Within r2SCAN, LiAl7Si2N10 (space group P21) is found to have an energy separation to the next conduction band at the CBM of 0.99 eV, a hole DOS mass of 5.98 m_0 and a minimum energy separation to the next conduction band for states near the CBM of 0.87 eV.
Within r2SCAN, strontium rhodium iridium boride (Sr2Rh2Ir3B4) (space group Fmmm, No. 69) is found to have a formation enthalpy of -0.68 eV/atom.